Calculated properties

compound; space group; case; theory; computed band gap [eV]
NiPtB₂; I-4m2, #119; at 4.5 GPa; PBEsol+DMFT; 0.00
Ag₂SnCdCl₆; R3, #146; -; LDA; 2.36
Ti₂S₂SeTe; P3m1, #156; -; HSE06; 0.00
Sr₂AuP; R3m, #160; -; HSE06; 0.92
Cr₃N; P-6m2, #187; -; r2SCAN-L; 0.00
Mg₄PdCu; I422, #97; -; BEEF-vdW; 0.00
Cs₂AuI; P4/mmm, #123; -; DD-RSH-CAM; 3.17
Ba₂Ca₂P₂O; I4/mmm, #139; on the lattice of Ba2Sr2P2O; HSE06; 1.38
Sc2InN3; C2/m; -; evGW@r2SCAN; 2.11
Ge2Si3C3; Pm; -; rVV10; 0.00
Cs2Au6Se3S; Cm; -; RS-DDH; 2.51
InGa5Se5S; Cm; at 3 GPa; r2SCAN+D4; 1.24
Mg₆ZnS₂Se₅; R3m, #160; -; PBEsol; 1.96
CuCoP; P4/nmm; -; SOGGA; 0.00
Sc₂SSeH₂; P-3m1, #164; -; QSGW; 2.23
LaYTl₂S₄; P2/m, #10; -; DSH; 2.56